Simulation summary

compound  space group  system  theory  remark  top zone-centre optical mode [cm⁻¹]
cubic CrMn₂Ru  Fm-3m  on the lattice of CrMn2Ni  GGA-PBEsol  doubtful; without LO-TO splitting  264
hexagonal Co₂In₃Zr₃  P-62m  -  MACE-MPA-0 (machine-learned potential)  without LO-TO splitting  182
monoclinic Ge₆Si₃Sn  Cm  at 8 GPa  GFN1-xTB (tight binding)  without LO-TO splitting  412
trigonal Se₂Te₄Zr₃  P-3m1  -  rVV10  without LO-TO splitting  226
tetragonal Cl₂Cs₂I₂Sn  I4/mmm  -  HISS+SOC  without LO-TO splitting  112
tetragonal CuIrZn₄  I4/mmm  -  GGA-PBEsol  without LO-TO splitting  284
tetragonal In₃Zr  I4/mmm  +2.4% biaxial strain in the (001) plane  r²SCAN  without LO-TO splitting  164
orthorhombic Cd₃Mg₂S₅  Imm2  +1% biaxial strain in the (100) plane  GGA-PBEsol  without LO-TO splitting  344
CaScZn4  Pmmm  -  GGA-PBEsol  without LO-TO splitting  236
MgCu2SiS2Se2  Fmm2  -  GGA-PBEsol  without LO-TO splitting  462
tetragonal Cu₂NaSe₄V  P-42m  -  BLYP  without LO-TO splitting  327
trigonal Au₂CaGa₂Sc  P-3m1  on the lattice of SrScAu2Ga2  GGA-PBEsol  without LO-TO splitting  211
tetragonal Al₄CuW  I4/mmm  -  GGA-PBEsol  without LO-TO splitting  414
Hg3Te2I2  I213  -  SevenNet-l3i5 (machine-learned potential)  without LO-TO splitting  156
tetragonal Cd₂GeSiSr₂  P4mm  -  PET-MAD-S 1.6 (machine-learned potential)  without LO-TO splitting  241
NiCu4  I4/m  -1.2% biaxial strain in the (001) plane  PET-OMAD-S (machine-learned potential)  without LO-TO splitting  250
YCuSn  P63mc  on the lattice of ZrCuSn  PET-OMAD-S (machine-learned potential)  without LO-TO splitting  236
YCs2BiSeS3  Pm  -  r²SCAN  without LO-TO splitting  249
rhombohedral Al₂CuNiPt₂  R3m  +6.75% shear strain between [1-100] and [11-20]  r²SCAN  without LO-TO splitting  333
cubic CrMoV₂  F-43m  +1.5% biaxial strain in the (001) plane  PET-OMat-S (machine-learned potential)  without LO-TO splitting  295
tetragonal GaSb₃Ti₂  P-4m2  on the lattice of Zr2GaSb3  r²SCAN  without LO-TO splitting  192
tetragonal Au₂O₂Sr  I4₁/amd  -  HSE  without LO-TO splitting  562
cubic CuHfRh₂  Fm-3m  -  GGA-PBEsol  without LO-TO splitting  178
cubic F₆Ga₂MoNa  Fm-3m  -  SevenNet-0 (machine-learned potential)  without LO-TO splitting  482